formula	space group	system	functional	result
orthorhombic H1 La2 Li1 O3	Immm, No. 71	-	MACE-MPA-0 (machine-learned potential)	lowest optical phonon frequency at Γ (imaginary shown as negative) 83.06 cm-1
rhombohedral Mg1 O6 Sc2 Sn1	R3, No. 146	-	HISS	calculated energy band gap 6.56 eV
tetragonal Ca1 N2 Sr1 Zn1	I4mm, No. 107	-	PET-OMat-S (machine-learned potential)	lowest optical phonon frequency at Γ (imaginary shown as negative) 114.4 cm-1; average lattice thermal conductivity at room temperature 2.982 W m-1 K-1; phonon thermal conductivity perpendicular to the c-axis at room temperature 2.894 W m-1 K-1; phonon thermal conductivity along the c-axis at room temperature 3.156 W m-1 K-1; average κL at room temperature (isotopically pure) 3.007 W m-1 K-1
Al2BiSbTe4	P2/m	at 1 GPa	HSE06	lowest optical phonon frequency at Γ (imaginary shown as negative) -35.71 cm-1